Simulation summary

When the H interstitial at the SiO$_{2}$/Si$_{0.5}$Ge$_{0.5}$(001) interface (Si$_{0.5}$Ge$_{0.5}$ strained to Si) (1.8 Å deep in the amorphous SiO$_{2}$ measured from interface #1, number of Si bonds 1 for charge +1 e and 1 for charge -1 e) is calculated with HSE06 (remark: one site in one model), the net spin moment (charge state -1) is 0.00 μB, the length of the H atom's shortest bond, to Si (charge state -1) is 1.46 Å and the intrinsic atomic orbital (IAO) charge of the H atom (charge state -1) is -0.21 e.
When an O vacancy near the interface of nitrided SiO2 on the polar faces of 4H-SiC (3.0 Å into the amorphous SiO2 from interface 1, the Si face, (0001), of 4H-SiC against nitrided SiO2, at a site bonded to 2 Si) is calculated with HSE06 (remark: one site in one model), the net spin moment (charge state 0) is 0.00 μB and the shortest distance across the vacancy, Si-Si (charge state 0) is 2.32 Å.
We ran HSE06 on an adatom of Co on free-standing monolayer h-BN (remark: such sites, shapes and spins missed their lab check) and found that its net spin moment (charge +1) is 2 μB, its distance from the Co atom to its nearest neighbour, N (charge +1) is 2.20 Å, its Bader charge of the Co atom (charge +1) is 0.78 e, its net spin moment (charge 0) is 3 μB, its distance from the Co atom to its nearest neighbour, N (charge 0) is 2.45 Å and its Bader charge of the Co atom (charge 0) is 0.08 e.
We ran HSE06 on a Ga dangling bond (backed by three N) with Si in place of the Ga near the interface of SiO2 on the polar faces of Al0.25Ga0.75N (0.6 Å deep in Al$_{0.25}$Ga$_{0.75}$N, measured from interface 1, its cation face (0001) adjoining SiO$_{2}$) (remark: one site in one model) and found that its net spin moment (charge state 0) is 0.00 μB, its length of the Si atom's shortest bond, to N (charge state 0) is 1.894 Å and its intrinsic atomic orbital (IAO) charge of the Si atom (charge state 0) is 0.71 e.
When hydrogen interstitial near the interface between monoclinic HfO$_{2}$(001) and amorphous SiO$_{2}$ (distance to interface 2: 5.6 Å, in m-HfO$_{2}$, CN = 1 with O for charge +1, CN = 3 with Hf for charge -1) is calculated with HSE06 (remark: one site in one model; the H stays a proton, with its electrons on the stack's own atoms), the net spin moment (charge state 0) is 1 μB, the length of the H atom's shortest bond, to O (charge state 0) is 1.005 Å, the intrinsic atomic orbital (IAO) charge of the H atom (charge state 0) is 0.31 e and the largest Hirshfeld spin of one atom, on Hf (charge state 0) is 0.26 μB.
We ran HSE06 on a Ga vacancy with added 2 H near the interface of amorphous SiO2 on amorphous InGaZnO4 (model 2) (2.4 angstroms inside the InGaZnO$_{4}$ (amorphous) from interface 1) (remark: one site in one model; the defect moves or rebonds away from this site) and found that its net spin moment (charge state +1) is 0.00 μB.
We ran HSE06 on H interstitial near the amorphous Al$_{2}$O$_{3}$/amorphous In$_{3}$GaZn$_{2}$O$_{8}$ interface (d = 0.2 Å from interface 2 into a-Al$_{2}$O$_{3}$, bonding: 1 O (q = +1), 1 Ga (q = -1)) (remark: one site in one model; its depth differs with its charge) and found that its net spin moment (charge state +1) is 0.00 μB, its length of the H atom's shortest bond, to O (charge state +1) is 0.984 Å and its intrinsic atomic orbital (IAO) charge of the H atom (charge state +1) is 0.38 e.
We ran HSE06 on the H interstitial at the SiO$_{2}$/Si$_{0.75}$Ge$_{0.25}$(001) interface (Si$_{0.75}$Ge$_{0.25}$ strained to Si) (d = 5.4 Å from interface 1 into a-SiO$_{2}$, bonding: 1 O (q = +1), 1 Si (q = -1)) (remark: one site in one model) and found that its net spin moment (charge state +1) is 0.00 μB, its length of the H atom's shortest bond, to O (charge state +1) is 0.972 Å and its intrinsic atomic orbital (IAO) charge of the H atom (charge state +1) is 0.45 e.